crystal & symmetry & case & method & result & experimental value \\
\hline
smithsonite (ZnCO3) & R-3c & - & HSE & theoretical direct band gap 6.84 eV & - \\
K2Se2O7 & C2/c, no. 15 & - & HSE06+D3 & mean atomic volume 16.0 Å³ per atom & - \\
ordered In1.5Al0.5O3 & R-3, no. 148 & - & Boltzmann equation in r2SCAN & proportion of the phonon thermal conductivity due to interband tunnelling at 300 K in r2SCAN 4.11 %; ratio of maximum to minimum directional lattice thermal conductivity at 300 K from the Boltzmann transport equation with the r2SCAN functional 1.21; minimum principal component of κph(300 K) from the BTE at the r²SCAN level 11.21 W/(m·K); mean fractional phonon linewidth ⟨Γ/ω⟩ at T = 300 K from r²SCAN 1.7 %; average lattice thermal conductivity at 300 K from the Boltzmann transport equation with r2SCAN 12.80 W/(m·K) & - \\
HgGa2Se3 & Pmma, no. 51 & - & r²SCAN & mean atomic volume 27.0 Å³ per atom & - \\
YTi2Fe9 & R-3m, no. 166 & j: 1.6, double counting: fixed, bands: r2scan, kelvin: 600 & r2SCAN+DMFT at 600 K with J = 1.6 eV and a fixed double counting, paramagnetic, with an assumed rate for phonons & paramagnetic-state electrical resistivity at 600 K from dynamical mean-field theory 147 uOhm cm; paramagnetic-state thermoelectric power at 600 K from dynamical mean-field theory -2 uV/K & - \\
V8O & P42/mnm & - & r2SCAN+rVV10 & magnetization M 0.00 μB per atom & - \\
V3Co & Pm-3n, no. 223 & - & Meep, on r2SCAN & WGP extinction ratio at 365 nm 33.8 dB; wire-grid transmittance T at λ = 365 nm 67 % & - \\
Ca2Pd6P3 & P-62m & - & r²SCAN & mean atomic volume 17.2 Å³ per atom & - \\
tau-Mo2Co21B6 & - & - & r2SCAN+DMFT at 600 K with a fixed double counting & relative change in ρ at one-tenth of the assumed scattering rate 35 %; DMFT-calculated S²/ρ in the PM phase at 600 K 0.0 μW/(cm K²); κel (DMFT, PM phase, T = 600 K) 16.5 W/(m·K) & - \\
SrGa2As2 & P2/m, no. 10 & - & HSE & theoretical direct band gap 0.83 eV; theoretical Eg (with SOC) 0.82 eV & - \\
GaAlAs2 & P-4m2 & temperature: 300 & Boltzmann equation in PET-MAD, on a structure that the potential relaxed and DFT didn't & off-diagonal share of the lattice thermal conductivity at 300 K in an MLIP-based BTE calculation 0.00 %; proportion of heat-carrying phonon scattering due to 4-phonon interactions at 300 K (Peierls-Boltzmann equation, machine-learning force field) 11.0 %; Λ at κ_cum/κL = 0.5 (MLP-based phonon BTE, 300 K) 219.7 nm; a-axis lattice thermal conductivity at 300 K (BTE, machine-learned potential) 41.53 W/(m·K); lattice thermal conductivity along the b axis at 300 K from the Boltzmann transport equation with a machine-learning potential 41.53 W/(m·K); c-axis κ_lat at 300 K from Boltzmann transport with a machine-learned force field 36.74 W/(m·K) & Al0.5Ga0.5As (alloy, F-43m): thermal conductivity 11 W/(m K) (alloy) \\
KCuS & Pnma, no. 62 & - & AMSET without the carriers' screening of phonons (r2SCAN's bands fitted to HSE06's, with spin-orbit coupling) & μe (AMSET, 600 K) 6 cm2/V·s; maximum n-type power factor at 600 K (AMSET) 3.8 μW/(cm K²); n-type Seebeck coefficient S (10¹⁹ cm⁻³, 600 K, AMSET) -396 uV/K; maximum figure of merit zT under electron doping at 600 K using an assumed lattice thermal conductivity 0.20; AMSET electron mobility along the second-best axis at 600 K 3 cm2/V·s; 1/τ_POP (electrons, pure crystal, 600 K) 465.1 per ps & - \\